Formula; Space group; Method; Remark; Result
Sn3ZnO4; Amm2; rVV10; without LO-TO splitting; highest-frequency Γ mode without LO–TO splitting 482 1/cm
Hf2Ti2Ru; R-3m; SCAN+rVV10; -; average volume per atom 17.6 Å³/atom
ZrHfRu2; Fm-3m; HSE06; -; "near-Fermi-level density of states (DOS, window half-width ≈ 0.2 eV) 0.158 states/eV per atom; mean Fermi velocity ⟨v_F⟩ 4.102 10⁵ m/s"
ScPdCu3Ni; R3m; PET-OMat-S (machine-learned potential); -; incompressibility 141 GPa